- Cs3K2LiBi2 [R-3m]: PBEsol (remark: doubtful) mean electronic dielectric constant ε<sub>∞</sub> 8.048, long-wavelength index of refraction (isotropic average) 2.837
- Cu2 Mo1 Ni1 (110) surface [P4mm, no. 99], film thickness 5.5 Å: r2SCAN+rVV10 surface energy σ 2.71 J m⁻²
- barium bismuthate [R3, no. 146], substitutional antimony on the bismuth site (Sb<sub>Bi</sub>) (site 2 of 2), 1/8 substitution: DD-r2SCANH calculated largest energy gap near the Fermi level 3.489 eV, calculated energy gap between occupied and unoccupied states 3.489 eV
- Al1 Ni2 [Pnma, no. 62]: EAM (force field) Hill shear modulus 30.71 GPa, VRH Young's modulus 81.66 GPa, Hill-averaged Poisson ratio 0.330, speed of sound (longitudinal, polycrystalline) 4.368 km s⁻¹, transverse acoustic velocity v<sub>T</sub> in polycrystalline form 2.202 km s⁻¹, Debye temperature from elastic constants 315.8 K
- Ca1 Co1 H6 Na1 [F-43m, no. 216]: HSE06 unit-cell parameter a 6.959 Å, ρ<sub>calc</sub> 2.524 g/cm³, nearest-neighbor distance averaged over all atoms 1.742 Å, minimum interatomic distance 1.535 Å
- Y2Sc2GaN5 [R-3m], In substituting for Sc, 1 in 6: r2SCAN+rVV10 ΔE<sub>sub</sub> 4.56 eV
- Fe2Ir5Ni2, (001) film, about 11 Å thick (on the ordered crystal's own axes), with Ru for the outermost Fe: vdW-DF-C09 magnetic moment per atom 0.22 μB/atom
- Ca1 Ni4 Sn6 (001) surface [I-42m, no. 121], film thickness 9.4 Å: r2SCAN surface energy σ 0.50 J m⁻²
- Ca1 F1 N1 Sr1 (11-20) surface [R3m, no. 160], film thickness 7.2 Å: r2SCAN IP 2.58 eV
- Rb2NaRhF6 [Fm-3m], (110) surface, 6.0 Å film: PET-MAD-S 1.6+D3(BJ) (machine-learned potential) surface energy σ 0.67 J m⁻²
- Ta3B4 [Immm], P substituting for B (9-fold site), 1 in 20: HSE06 D(E) averaged from about 0.4 eV below to about 0.4 eV above E<sub>F</sub> 0.251 states/eV per atom
- In9Sn2Bi [P4/mmm]: BEEF-vdW D(E) averaged from about 0.4 eV below to about 0.4 eV above E<sub>F</sub> 0.515 states/eV per atom
- Cu1 Hg1 I1 S1 (010) surface [Pna2<sub>1</sub>, no. 33], film thickness 8.3 Å: HSE06 (remark: doubtful: the cell's symmetry or starting geometry may have kept it from a lower structure) surface energy σ 0.22 J m⁻²
- TaNb3W3Mo [R3m], neutral Mo-on-Nb antisite (next to 6 Nb and 2 W), 32-atom cell: HSE06 D(E) averaged from about 0.4 eV below to about 0.4 eV above E<sub>F</sub> 0.598 states/eV per atom
- As1 Ga4 In2 N5 [P3, no. 143], neutral native gallium interstitial (Ga<sub>i</sub>), calculated in a cell of 36 atoms: r2SCAN largest host-atom relaxation distance 0.728 Å
- Cu2 Ir7 La1 Y2 [C2/m, no. 12], substitutional scandium on the yttrium site (Sc<sub>Y</sub>), 1/6 substitution: r2SCAN+SOC (remark: doubtful: it includes the strain energy of another functional's geometry) ΔE<sub>sub</sub> 0.20 eV